DFT results

crystal; symmetry; functional; remark; ΔHf [eV atom⁻¹]; experiment
YZn2GaAl; Imm2; HSE06; doubtful: it includes the strain energy of another functional's geometry; -0.48; -
Cu2ZnSnSe4; P-42m; WC; -; -0.29; Cu2ZnSnSe4 (I-4): formation enthalpy -391.91 kJ/mol (298 K, calorimetry from elements)
Sc4SnO8; C2/m; SevenNet-l3i5 (machine-learned potential); -; -3.03; -
Au4CuGa; Cmmm; rev-vdW-DF2; doubtful: it includes the strain energy of another functional's geometry; -0.08; -
CoSn; P63/mmc; PBEsol; -; -0.05; CoSn (P6/mmm): formation enthalpy -7 kcal/mol (298 K)
PbZn3S4; P-43m; optB88-vdW; -; -0.77; -
Y2Au2Al; Cmmm; HSE06; -; -0.78; -
Zr8AlIn; P4/m; HSE06; -; -0.18; -
BaAgAu2Zn; I-4m2; PBEsol; -; -0.38; -
MgRhCuGa; Pmmm; r2SCAN+SOC; -; -0.40; -
Ag2In2TeSe3; C2; LDA; doubtful: it includes the strain energy of another functional's geometry; -0.29; -
K2PtF4Cl2; I4/mmm; LDA; -; -2.00; -
NiMoF6; R-3; WC; -; -2.12; -
Hg2Ge2N3As; C2; HSE06; -; 0.39; -
Sr2CaSbBr2Cl; P4/mmm; r2SCAN; -; -2.11; -
RbSnH2; C2; LDA; -; -0.16; -
Si5C2Ge3; R3m; optPBE-vdW; -; 0.35; -
RhNiIn2; Fm-3m; r2SCAN; -; -0.28; -
K2NaBi; P63/mmc; PBEsol; -; -0.40; -
Sr2Zn2In2GaPb3; C2; rev-vdW-DF2; doubtful: it includes the strain energy of another functional's geometry; -0.24; -
BaAu2; P6/mmm; RPA@r2SCAN; doubtful: it includes the strain energy of another functional's geometry; -0.72; -
Pd2Te2SeS; Pm; PET-OMat-S (machine-learned potential); -; -0.29; -
Sn4ZrS4Se6; P3m1; optB88-vdW; -; -0.60; -
SrPdAg4; F-43m; r2SCAN; -; -0.18; -